{"compound": "single In adatom on a freestanding 1T-ZrSe2 monolayer", "method": "r2SCAN+rVV10", "remark": "depends on the cell's size; not checked against measurements", "uncharged defect formation energy with solid indium as the reservoir [eV]": 0.16}
{"compound": "F_S in a penta-PdS2 single layer without substrate", "method": "rev-vdW-DF2", "remark": "not checked against measurements", "formation energy for q = 0, chemical potentials from F2 gas and α-S [eV]": -0.62}
{"compound": "cobalt substituting for molybdenum next to one hydrogen adatom in free-standing monolayer 2H-MoS2", "method": "rev-vdW-DF2", "remark": "a lower bound, as the guest's own compounds aren't counted; not checked against measurements", "neutral formation energy E_form (Mo-rich, hcp Co reference for Co, gas-phase H2 reference for H) [eV]": 3.54, "neutral formation energy E_form (S-rich, hcp Co reference for Co, gas-phase H2 reference for H) [eV]": 0.86}
{"compound": "W-site Ca in free-standing 2H-WS2 single layer", "method": "rev-vdW-DF2", "remark": "a lower bound, as the guest's own compounds aren't counted; not checked against measurements", "defect formation energy in the neutral charge state, W-rich limit, bulk fcc Ca as the Ca reservoir [eV]": 2.62, "defect formation energy in the neutral charge state, S-rich limit, bulk fcc Ca as the Ca reservoir [eV]": 0.13}
{"compound": "Cl on N's site beside a vacancy of N in free-standing monolayer h-BN", "method": "r2SCAN+rVV10", "remark": "not checked against measurements", "formation energy when neutral (from Cl2 gas and N2 gas) [eV]": 10.51}
{"compound": "OH on Se's site in free-standing monolayer GeSe (puckered)", "method": "rev-vdW-DF2", "remark": "a lower bound, as the guest's own compounds aren't counted; not checked against measurements", "ΔH_f of the neutral defect, Ge-rich, O referenced to O2 gas and H to H2 gas [eV]": -1.05, "ΔH_f of the neutral defect, Se-rich, O referenced to O2 gas and H to H2 gas [eV]": -0.76}
{"compound": "Sb on Se's site in free-standing monolayer PdSe2 (pentagonal)", "method": "rev-vdW-DF2", "remark": "a lower bound, as the guest's own compounds aren't counted; not checked against measurements", "E_f(q = 0), Se-rich, μ_Sb = μ(solid Sb) [eV]": 0.78, "E_f(q = 0), Pd-rich, μ_Sb = μ(solid Sb) [eV]": 0.59}
{"compound": "single N adatom on a freestanding 1T-HfSe2 monolayer", "method": "HSE06", "remark": "the same atoms are lower as another defect; not checked against measurements", "neutral defect formation energy referenced to N2 gas [eV]": 3.42}
{"compound": "tin substituting for tungsten next to one hydrogen adatom in free-standing monolayer 2H-WSe2", "method": "rev-vdW-DF2", "remark": "the same atoms are lower as another defect; a lower bound, as the guest's own compounds aren't counted; not checked against measurements", "formation energy of the neutral defect in the W-rich limit, μ_Sn from α-Sn, μ_H from H2 gas [eV]": 4.46, "formation energy of the neutral defect in the Se-rich limit, μ_Sn from α-Sn, μ_H from H2 gas [eV]": 2.98}
{"compound": "free-standing puckered SnS ML with Si at one Sn site", "method": "HSE06", "remark": "the same atoms are lower as another defect; a lower bound, as the guest's own compounds aren't counted; not checked against measurements", "E_f (q = 0, Sn-rich, μ_Si = μ(diamond-structure Si)) [eV]": 0.79, "E_f (q = 0, S-rich, μ_Si = μ(diamond-structure Si)) [eV]": -0.02}
{"compound": "an adatom of Pd on free-standing monolayer 1T-SnSe2", "method": "rev-vdW-DF2", "remark": "the adatom has sunk in, nearly as a split interstitial; not checked against measurements", "defect formation energy in the neutral charge state, with the Pd chemical potential set by fcc Pd [eV]": 0.27}
{"compound": "Zn_Hf in free-standing monolayer 1T-HfS2", "method": "r2SCAN+rVV10", "remark": "a lower bound, as the guest's own compounds aren't counted; not checked against measurements", "formation energy E_f of the neutral defect in the Hf-rich limit, relative to hcp Zn [eV]": 5.75, "formation energy E_f of the neutral defect in the S-rich limit, relative to hcp Zn [eV]": 0.54}